Task: estimate the VASP (PBE+U) result for Ga₁₈In₁₈N₃₆ (4 nm thick) with Sr-O defects.
Answer: level above the valence edge 0.3481 eV and internal quantum efficiency at 1000 A/cm² 36.1 %

Q: What does r²SCAN+U, scaled to measurement give for BaZnBr₄ (P2₁2₁2₁)?
A: The energy of Mn²⁺'s emission from r2SCAN+U is 2.33 eV.

Task: estimate the r²SCAN result for Cs₂Pt₃Pb₅ (P6/mmm).
Answer: formation energy -0.2 eV per atom

Q: What does r²SCAN+rVV10 give for Hg₄In₃Ga₅S₁₆ (I4̄)?
A: The density is 5.02 g/cm³, the energy above competing phases is 24 meV/atom and the cohesive energy is 3.33 eV/atom.